First-principles data

## Pt2NaTe3 (P-3m1)
r2SCAN+rVV10 results
bulk modulus: 36 GPa

## Pb11MgBa (C2/m)
r2SCAN+rVV10 results
bulk modulus: 42 GPa

## BiInNb6 (Pm-3)
r2SCAN+rVV10 results
bulk modulus: 168 GPa

## Cu4Zr3Si4 (Immm)
r2SCAN meta-GGA results
bulk modulus: 156 GPa

## Al4RhLa2Ge2 (I4/mmm)
r2SCAN meta-GGA results
bulk modulus: 82 GPa

## Mn2NdGe2 (I4/mmm)
r2SCAN meta-GGA results
bulk modulus: 82 GPa

## Mn2Se3 (R-3)
r2SCAN meta-GGA results
bulk modulus: 46 GPa

## TaNaN2 (I-42d)
r2SCAN meta-GGA results
bulk modulus: 72 GPa

## Pd2Si (I4/mmm)
r2SCAN meta-GGA results
bulk modulus: 175 GPa

## MoVO2 (Pc)
r2SCAN+U+rVV10 results
bulk modulus: 157 GPa

## olivine-type MnCaGeO4
r2SCAN+U results
bulk modulus: 104 GPa

## CdSrK2Sb2 (Pmc21)
r2SCAN+rVV10 results
bulk modulus: 27 GPa

## Zr15MgSi16 (Cm)
r2SCAN meta-GGA results
bulk modulus: 143 GPa

## Fe5Ni2Li4O12 (P21)
r2SCAN+U results
bulk modulus: 143 GPa

## BaIBr (Pnma)
r2SCAN+rVV10 results
bulk modulus: 30 GPa

## RbBiTe2 (R-3m)
r2SCAN+rVV10 results
bulk modulus: 30 GPa